* 4H-silicon carbide, defect pair of silicon-site vanadium and silicon-site scandium, both defects at cubic (k) sites of the Si sublattice, net magnetic moment 1 μB when the charge is -1 and 2 μB when it is -2: r2SCAN + one-dimensional multiphonon theory with HSE06 coupling (remark: the pair isn't bound at some charges; such values missed their lab check badly, and real capture can be far faster) electron capture cross section by direct multiphonon emission at 300 K for the defect in charge state -1 1.9e-18 cm²